Calculations on tetragonal AgCu$_2$F$_8$Sr (space group I-4) with HSE06 yield a largest sphere-integrated Cu moment magnitude of 0.79 μB and a largest sphere-integrated Ag moment magnitude of 0.62 μB.
Calculations on RbLiCo2Br8 (space group P-1) with r2SCAN+U+rVV10 yield a heat of formation of -0.85 eV per atom.
Calculations on tetragonal Ca$_6$Cu$_3$N$_5$ (space group P4$_2$mc) with r2SCAN yield an average Bader volume of Ca of 13.7 Å3, an average Bader volume of Cu of 18.4 Å3 and an average Bader volume of N of 18.8 Å3.
Calculations on La3O2Se2 (space group C2/m) with HSE06 yield a computed band gap of 0.00 eV.